At the DFT (r2SCAN) level, ZrSiO4 (space group I41/amd) shows a static dielectric constant of 12. Measurements on ZrSiO4 (I41/amd) find a static permittivity of 12 (zircon, 293 K).
At the hybrid DFT (HSE06) level, ζ-Nb$_{2}$O$_{5}$ shows a static dielectric constant of 34. Measurements on Nb2O5 (amorphous) find a static permittivity of 41.4 (ac value).
According to r²SCAN+U, with HSE06's ε∞, NiGe(BO$_{3}$)$_{2}$ (space group R$\bar{3}$, No. 148) has a static dielectric constant of 8.
At the DFT (r2SCAN) level, Ca$_{3}$MoO$_{6}$ (space group P2$_{1}$/c, No. 14) shows a static dielectric constant of 29.